beta-Gd2B4O9; r2SCAN; maximum spin moment within an atomic sphere: 6.88 Bohr magnetons
K2Ca2IrO6 (C2/m); r2SCAN; maximum spin moment within an atomic sphere: 1.21 Bohr magnetons
Fr4CuSi2O7 (P-1); r2SCAN; maximum spin moment within an atomic sphere: 0.61 Bohr magnetons
KPbPdF6 (Imma); r2SCAN; maximum spin moment within an atomic sphere: 0.56 Bohr magnetons; energy of the lowest competing magnetic order relative to the lowest altermagnetic order: -0.8 meV per magnetic atom
Y8Ru (P-62m); r2SCAN; maximum spin moment within an atomic sphere: 0.24 Bohr magnetons
ScZrIn2 (Cmmm); r2SCAN; maximum spin moment within an atomic sphere: 0.44 Bohr magnetons
BaYNiTe3 (C2/m); r2SCAN+rVV10; maximum spin moment within an atomic sphere: 0.83 Bohr magnetons
MgMn2Pt9 (P4/mmm); r2SCAN; maximum spin moment within an atomic sphere: 4.05 Bohr magnetons
YMnSi (Pnma); r2SCAN; maximum spin moment within an atomic sphere: 3.65 Bohr magnetons; energy of the lowest competing magnetic order relative to the lowest altermagnetic order: -27 meV per magnetic atom
BiMnGeO5 (C2/c); r2SCAN+U; maximum spin moment within an atomic sphere: 3.33 Bohr magnetons; energy of the lowest competing magnetic order relative to the lowest altermagnetic order: -11 meV per magnetic atom
K2TcI6 (P2_1/c); r2SCAN+rVV10; maximum spin moment within an atomic sphere: 2.36 Bohr magnetons; average spin splitting within 1 eV below the valence band maximum: 0.015 eV; average spin splitting within 1 eV above the conduction band minimum: 0.006 eV; energy of the lowest competing magnetic order relative to the lowest altermagnetic order: 0.7 meV per magnetic atom
FeC6N2H4Br2 (Pmc21); r2SCAN+rVV10; maximum spin moment within an atomic sphere: 3.38 Bohr magnetons; energy of the lowest competing magnetic order relative to the lowest altermagnetic order: -13 meV per magnetic atom
MgCrB14 (Imma); r2SCAN; maximum spin moment within an atomic sphere: 2.47 Bohr magnetons; average spin splitting within 1 eV below the valence band maximum: 0.228 eV; average spin splitting within 1 eV above the conduction band minimum: 0.20 eV; energy of the lowest competing magnetic order relative to the lowest altermagnetic order: 28 meV per magnetic atom
Cs2Gd4Cu4S9 (C2/m); r2SCAN; maximum spin moment within an atomic sphere: 6.96 Bohr magnetons
V7Ni (I4/mmm); r2SCAN; maximum spin moment within an atomic sphere: 0.19 Bohr magnetons
Ag3BrF5 (C2/m); r2SCAN; maximum spin moment within an atomic sphere: 0.44 Bohr magnetons